## substitutional Al on the N site in the TiN(001)/m-HfO2(010)/TiN(001) MIM stack, O-rich by 3.7 per nm², 2.4 Å from the electrode's outer plane at interface 1, at a site bonded to 5 Ti, 9.4×10¹³ per cm²
LAK results
remark: one site in one model; the defect moves or rebonds away from this site; includes a wider rearrangement of the stack; not checked against measurements
formation energy at the electrode's Fermi level (against fcc Al and N2 molecules): 2.34 eV

## Al on N's site in a stack of orthorhombic Hf0.5Zr0.5O2 between TiN(111) electrodes, in the electrode's outer plane at interface 1, at a site bonded to 6 Ti, 6.3×10¹³ per cm²
HSE results
remark: one site in one model; the defect moves or rebonds away from this site; includes another atom's leaving its site; includes a wider rearrangement of the stack; includes a false magnetism of the electrode; far spins add noise; a hybrid's energy for a metal is a doubtful reference; not checked against measurements
formation energy at the electrode's Fermi level (against fcc Al and N2 molecules): 5.48 eV

## oxygen vacancy in TiN(001)/a-Al2O3/TiN(001) stack with 5.2 extra O atoms per nm², 5.9 Å from the electrode's outer plane at interface 1, in the amorphous Al2O3, at a site bonded to 3 Al, 8.6×10¹³ per cm²
r²SCAN results
remark: one site in one model; includes a wider rearrangement of the stack; a lone defect's would differ; not checked against measurements
E^f at EF of the metal electrode, vs. O2 molecules: 5.41 eV
scavenging energy for moving this site's O to an interstitial site inside the electrode (negative = favourable): 6.91 eV
reaction energy for O scavenging from this site by an existing N vacancy in the electrode (negative = exothermic): 0.55 eV
O transfer energy from this site to the nearer interface (negative = favourable): 3.17 eV

## interstitial O in a W(001)/orthorhombic Hf0.5Zr0.5O2/W(001) stack, 2.9 Å inside the electrode from interface 1, 7.5×10¹³ per cm²
HSE results
remark: one site in one model; not checked against measurements
E^f at EF of the metal electrode, vs. O2 molecules: 0.04 eV

## H_O substitution in the TiN(001)/amorphous SiO2/TiN(001) sandwich containing 1.7 extra O per nm², 2.0 Å from the electrode's outer plane at interface 1, at a site bonded to 2 Si + 1 Ti, 8.6×10¹³ per cm²
r²SCAN results
remark: one site in one model; not checked against measurements
defect formation energy at the electrode Fermi level, referenced to H2 and O2 molecules: 5.23 eV

## O on N's site in a stack of monoclinic ZrO2(010) between TiN(001) electrodes with 5.5 more O per nm², in the electrode's outer plane at interface 1, at a site bonded to 5 Ti, 9.2×10¹³ per cm²
r²SCAN results
remark: one site in one model; not checked against measurements
defect formation energy at the electrode Fermi level, referenced to O2 and N2 molecules: -2.53 eV

## O interstitial in an Ru(0001)/amorphous HfO2/Ru(0001) stack, 3.5 Å inside the electrode from interface 1, 10.5×10¹³ per cm²
HSE results
remark: one site in one model; run without spin; not checked against measurements
E^f at EF of the metal electrode, vs. O2 molecules: 1.07 eV

## oxygen vacancy defect in an amorphous Al2O3 capacitor with top and bottom Mo(110) electrodes, 7.4 Å from the electrode's outer plane at interface 1, in the amorphous Al2O3, at a site bonded to 3 Al, 8.9×10¹³ per cm²
r²SCAN results
remark: one site in one model; includes a wider rearrangement of the stack; a lone defect's would differ; not checked against measurements
E^f at EF of the metal electrode, vs. O2 molecules: 6.24 eV
scavenging energy for moving this site's O to an interstitial site inside the electrode (negative = favourable): 5.49 eV
O transfer energy from this site to the nearer interface (negative = favourable): 1.73 eV

## O vacancy in an Mo(110)/monoclinic HfO2(010)/Mo(110) stack with 5.6 more O per nm², 4.3 Å from the electrode's outer plane at interface 2, in the monoclinic HfO2, at a site bonded to 4 Hf, 9.4×10¹³ per cm²
HSE results
remark: one site in one model; only metastable here; not checked against measurements
E^f at EF of the metal electrode, vs. O2 molecules: 6.29 eV
scavenging energy for moving this site's O to an interstitial site inside the electrode (negative = favourable): 5.78 eV
O transfer energy from this site to the nearer interface (negative = favourable): 2.53 eV

## Al on Hf's site in a stack of monoclinic HfO2(001) between Ti3AlC(001) electrodes, 5.2 Å from the electrode's outer plane at interface 1, in the monoclinic HfO2, at a site bonded to 7 O, 7.5×10¹³ per cm²
HSE results
remark: one site in one model; run without spin; a hybrid's energy for a metal is a doubtful reference; not checked against measurements
E_form at the electrode's EF, chemical potentials from fcc Al and hcp Hf: 1.37 eV

## O vacancy in an Mo(110)–a-SiO2–Mo(110) sandwich containing 1.8 surplus O atoms per nm², 3.6 Å from the electrode's outer plane at interface 2, in the amorphous SiO2, at a site bonded to 2 Si, 8.9×10¹³ per cm²
HSE results
remark: one site in one model; includes a wider rearrangement of the stack; not checked against measurements
E^f at EF of the metal electrode, vs. O2 molecules: 5.14 eV
scavenging energy for moving this site's O to an interstitial site inside the electrode (negative = favourable): 4.53 eV

## interstitial O in a stack of amorphous Al2O3 between TaN(001) electrodes, 2.9 Å inside the electrode from interface 1, 8.0×10¹³ per cm²
GGA-PBEsol results
remark: one site in one model; the defect moves or rebonds away from this site; includes a wider rearrangement of the stack; not checked against measurements
E^f at EF of the metal electrode, vs. O2 molecules: -1.81 eV